HSE06 on r²SCAN+rVV10 geometries gives B1 CaO with 4 substitutional Be on the Ca sublattice per 16-formula-unit supercell (one quasi-random structure, cell and atomic positions fully optimized) (remark: not checked against measurements) a total energy referenced to 0.75 NaCl-type CaO plus 0.25 wurtzite-type BeO of 275.4 meV per formula unit.